{"compound": "C3H7MgNO7", "space_group": "No. 19", "method": "r2SCAN+rVV10", "electrons per atom (filled shells, O 2p)": 4.8, "band centre from the valence band top (filled shells, O 2p) [eV]": -2.91}
{"compound": "SrMg3TiN4", "space_group": "I41/a", "method": "r²SCAN", "volume [Å³ per atom]": 13.4}
{"compound": "intermetallic V3MnRu4", "space_group": "No. 47", "method": "r²SCAN", "elastic constant (C11) [GPa]": 390, "elastic constant (C12) [GPa]": 182, "elastic constant (C13) [GPa]": 187, "elastic constant (C22) [GPa]": 383, "elastic constant (C23) [GPa]": 156, "elastic constant (C33) [GPa]": 408}
{"compound": "RbCdRuBr6", "space_group": "C2", "method": "r2SCAN+rVV10", "volume [Å³ per atom]": 32.7}
{"compound": "NbGe2", "space_group": "I4/mmm", "method": "r²SCAN", "wavelength (dip in reflectance) [nm]": 630, "reflectance (dip in reflectance) [%]": 52}
{"compound": "terbium manganese silicide TbMnSi", "space_group": "No. 62", "method": "r²SCAN", "interband ε2 (0.5 eV)": 40, "interband ε2 (0.75 eV)": 26, "interband ε2 (1 eV)": 23, "interband ε2 (1.25 eV)": 25, "interband ε2 (1.5 eV)": 24, "interband ε2 (2 eV)": 14}
{"compound": "RhNa2H2F8", "space_group": "No. 12", "method": "r²SCAN", "electron mass (along b) [m_e]": 36, "electron mass (at 17° from the normal to the ab plane) [m_e]": 47}
{"compound": "rubidium chromium molybdenum fluoride RbCrMoF6", "space_group": "No. 15", "method": "r2SCAN+U", "formation energy [eV per atom]": -2.81}
{"compound": "K4Sc3GaO8", "space_group": "R-3m", "method": "r2SCAN shifted to the HSE06 gap", "refractive index at long wavelengths": 1.86, "electronic permittivity": 3.45, "refractive index at 589 nm": 1.89, "birefringence at long wavelengths": 0.083, "birefringence at 589 nm": 0.091, "Abbe number": 40}
{"compound": "SbOCl", "space_group": "No. 14", "method": "r²SCAN", "bulk over shear modulus": 1.48, "longitudinal sound speed [km/s]": 2.73, "transverse sound speed [km/s]": 1.63, "mean sound speed [km/s]": 1.80, "Debye temperature [K]": 189, "minimum lattice thermal conductivity [W/(m K)]": 0.41}
{"compound": "Bi2DyO4Br", "space_group": "No. 123", "method": "r²SCAN", "bulk modulus [GPa]": 75}
{"compound": "Ti6BN3", "space_group": "No. 11", "method": "r²SCAN", "colour CIELAB (L*)": 75, "colour CIELAB (a*)": 1, "colour CIELAB (b*)": 0.00, "colour CIELAB (C*)": 1}
{"compound": "intermetallic YAg6Al6", "space_group": "No. 71", "method": "r²SCAN", "states at the Fermi level per eV per atom of its element (Y 4d)": 0.70, "states at the Fermi level per eV per atom of its element (Ag 4d)": 0.050, "states at the Fermi level per eV per atom of its element (Al 3p)": 0.25}
{"compound": "rubidium lead thorium selenide Rb2PbThSe4", "space_group": "No. 10", "method": "r2SCAN+rVV10", "distance to the next valence band [eV]": 0.49}
{"compound": "CaZnIn2", "space_group": "Cmcm", "method": "r²SCAN", "interband ε2 (3 eV)": 16, "interband ε2 (5 eV)": 3.7}
{"compound": "intermetallic Ta3V2Ga3", "space_group": "No. 193", "method": "r²SCAN", "nearest neighbours (V–V) [Å]": 2.52, "nearest neighbours (V–Ga) [Å]": 2.61, "nearest neighbours (Ta–Ga) [Å]": 2.67}
{"compound": "SeI2Br6", "space_group": "No. 15", "method": "r2SCAN+rVV10", "field gradient Vzz (Se) [×10²¹ V/m²]": -17.2, "field gradient's asymmetry (Se)": 0.24, "field gradient Vzz (I) [×10²¹ V/m²]": 160, "field gradient's asymmetry (I)": 0.18, "quadrupole coupling size (I) [MHz]": 2666, "highest NQR line (I) [MHz]": 794}
{"compound": "SrCaIrAl", "space_group": "R3m", "system": "193Ir Mössbauer spectrum", "method": "r2SCAN+rVV10", "isomer shift against Ir metal (Ir) [mm/s]": 1.74}
{"compound": "C18H24MgN2O10", "space_group": "No. 2", "method": "HSE06", "theoretical band gap [eV]": 4.17}
{"compound": "lithium rhodium osmium oxide Li4RhOsO6", "space_group": "No. 5", "method": "r²SCAN", "sizes of spin moments (with spin-orbit coupling, Os) [μB]": 1.33}
{"compound": "manganese niobium molybdenum oxide MnNbMoO6", "space_group": "No. 102", "method": "r2SCAN+U shifted to the HSE06 gap", "refractive index at long wavelengths": 2.62, "electronic permittivity": 6.89, "refractive index at 589 nm": 3.30, "birefringence at long wavelengths": 0.238, "birefringence at 589 nm": 0.946, "onset of direct absorption at 1 per μm [eV]": 1.88}
{"compound": "NaBi2US6", "space_group": "R3", "method": "r2SCAN+rVV10", "theoretical band gap [eV]": 1.42}
{"compound": "intermetallic Ba2SrPd4Bi3", "space_group": "No. 115", "method": "r2SCAN+rVV10", "states at the Fermi level per eV per atom of its element (Ba 5d)": 0.44, "states at the Fermi level per eV per atom of its element (Sr 4d)": 0.22, "states at the Fermi level per eV per atom of its element (Pd 4d)": 0.29, "states at the Fermi level per eV per atom of its element (Bi 6s)": 0.040, "states at the Fermi level per eV per atom of its element (Bi 6p)": 0.56}
{"compound": "La2AuGa3", "space_group": "Fmmm", "method": "r²SCAN", "permittivity at 633 nm (ε1)": 2.2, "permittivity at 633 nm (ε2)": 13}